{"compound": "RuGe2", "space_group": "Cmce, No. 64", "system": "+1% biaxial strain in the (001) plane", "method": "BLYP", "volume [Å³/atom]": 17.9}
{"compound": "MnCo4Ni3", "space_group": "P-4m2, No. 115", "method": "DFT-PBEsol", "net magnetic moment [μB/atom]": 1.44}
{"compound": "B2 TiRu", "space_group": "Pm-3m, No. 221", "method": "DFT-PBEsol", "remark": "without LO-TO splitting", "highest zone-center phonon frequency [cm-1]": 228}
{"compound": "GaFe3O6", "space_group": "R3, No. 146", "system": "on the lattice of InFe3O6", "method": "DFT-PBE", "hole mass (harmonic mean over directions) [m_e]": 1.765, "largest spin moment on one atom [μB]": 3.745}
{"compound": "CaGa2P2", "space_group": "P6_3/mmc, No. 194", "method": "CHGNet 0.3.0 (machine-learned potential)", "remark": "without LO-TO splitting", "highest zone-center phonon frequency [cm-1]": 208}
{"compound": "Y2InAl2N5", "space_group": "R3m, No. 160", "system": "on the lattice of Sc2InAl2N5", "method": "B3LYP", "calculated band gap [eV]": 1.85}
{"compound": "HfMoN2", "space_group": "P-6", "system": "+3% uniaxial strain along [0001]", "method": "WC", "density of states within about 0.4 eV of the Fermi level [states/eV per atom]": 0.212, "energy relative to the unstrained cell [meV/atom]": 16.39, "uniaxial stress, positive in tension [GPa]": 14.72}
{"compound": "Co2NiAg", "space_group": "R3m, No. 160", "method": "MACE-MPA-0 (machine-learned potential)", "shear modulus (Hill average) [GPa]": 65.50, "Young's modulus (Hill average) [GPa]": 172.1, "elastic constant C11 [GPa]": 281.5, "elastic constant C12 [GPa]": 126.2, "elastic constant C13 [GPa]": 77.28, "elastic constant C33 [GPa]": 266.1}
{"compound": "vanadium(IV) sulfide (VS2)", "space_group": "P-3m1, No. 164", "method": "MS2", "density of states within about 0.2 eV of the Fermi level [states/eV per atom]": 0.682, "mean Fermi velocity [10⁵ m/s]": 3.402}
{"compound": "BiIn3O6", "space_group": "R3, No. 146", "system": "+2.4% biaxial strain in the (11-20) plane, other dimensions held", "method": "PW91", "mean electron effective mass [m_e]": 1.11}
{"compound": "rhombohedral Al4C3", "space_group": "R-3m", "system": "+3.6% biaxial strain in the (11-20) plane, other dimensions held", "method": "DFT-PBE", "remark": "doubtful", "mean electron effective mass [m_e]": 0.32}
{"compound": "Sr2PbTi3O9", "space_group": "P4/mmm, No. 123", "system": "+1% biaxial strain in the (001) plane, other dimensions held", "method": "PET-MAD-S 1.6 (machine-learned potential)", "energy relative to the unstrained cell [meV/atom]": 3.110, "mean in-plane stress, positive in tension [GPa]": 4.050}